DFT results

Crystal	Symmetry	System	Functional	Remark	Result
LaAgCdP2	P3m1	-	DD-r²SCANH	-	calculated band gap 1.3 eV
Hf8CuRuRh2	I4/mmm	-	PET-MAD-S 1.6 (machine-learned potential)	without LO-TO splitting	highest zone-center phonon frequency 168 cm-1
HfZr2S2Se4	P3m1	(0001) plane strained biaxially by -1.5%	rVV10	-	volume 24 Å³/atom
CuAlSeS	Cm	-	DFT-r2SCAN	-	formation energy -0.7 eV/atom
GaAl5N5P	R3	-	DFT-PBEsol	-	transverse speed of sound in a polycrystal 5.076 km/s; elastic Debye temperature 735.4 K
Ni3Sn	I4/mmm	-	SOGGA	-	lowest optical phonon at the zone centre (negative if imaginary) 165.9 cm⁻¹
CaY2SbN	P4/mmm	-	SG4	-	density of states within about 0.2 eV of the Fermi level 0.612 states/eV per atom
CsKRbIrH6	F-43m	-	DFT (LDA)	doubtful: the cell and its end members may not have kept one structure	energy of mixing from Cs2RbIrH6 and K2RbIrH6 in the Fm-3m structure 7.255 meV/atom
Pt6AuMn	Fm-3m	-	HISS	not the ground state; doubtful; without LO-TO splitting	highest zone-center phonon frequency 201 cm-1
Re4CoNiSn6	Immm	-	DFT (LDA)	-	calculated band gap 0.0 eV
Mg4Te2SSe	Pmm2	-	DFT-r2SCAN	-	formation energy -1.3 eV/atom
Pb3Bi2Se6	R-3m	-	rev-vdW-DF2	-	bulk modulus 41 GPa
Mg2Y2LuIn	P-3m1	+0.75% biaxial strain in the (0001) plane	BLYP	-	density of states within about 0.2 eV of the Fermi level 0.863 states/eV per atom; energy relative to the unstrained cell 1.054 meV/atom; mean in-plane stress, positive in tension 0.837 GPa
InGaBAlAs4	Pm	-	DFT-HSE06	-	volume 22 Å³/atom
Ti3Cu4Si2	P-62m	on the lattice of Ti3Cu4Ge2	HSE12s	-	density of states within about 0.2 eV of the Fermi level 0.387 states/eV per atom
Li7TaO6	R3	+2.4% uniaxial strain along [0001]	GW (G0W0@PBE)	-	calculated band gap 6.7 eV